[r2SCAN+rVV10 and r2SCAN] AlGaSTe (P3m1): maximum longitudinal piezoelectric coefficient e_33* = 0.19 C/m2, highest longitudinal piezoelectric charge constant d = 3.5 pC/N, maximum shear piezoelectric coefficient d = 6.8 pC/N, magnitude of the hydrostatic piezoelectric coefficient d_h = 1.7 pC/N, largest longitudinal open-circuit electric field per unit uniaxial stress = 42.8 mV m/N, largest squared electromechanical coupling coefficient for thickness vibration = 0.4 %